First-principles data

formula; system; method; remark; mean initial-state ΔEB(O 1s) relative to the same atoms with no defect [eV]
amorphous InGaZnO4 cooled from the melt at 3 K/ps; "9 non-hydroxyl O atoms (those within 4 Å of the defect) at interstitial H (charge +1; as a hydroxyl; nearest metals Zn at 2.4 Å, Zn at 2.4 Å, In at 2.6 Å, Zn at 2.7 Å and In at 2.9 Å)"; r2SCAN; "not checked against measurements; a learned potential made the glass; without the cell's charged background, about 0.2 eV higher per unit of positive charge"; 0.06